Within r2SCAN, the (100) surface of Mg3Ir2Cu (Cmmm) (4.3 Å film) is found to have a density of states within about 0.2 eV of the Fermi level of 0.425 states/eV per atom. Within LDA, a ScPt2Zn(1 0 0) slab (I-4m2) (3.8 Å slab) is found to have a density of states within about 0.2 eV of the Fermi level of 0.513 states/eV per atom.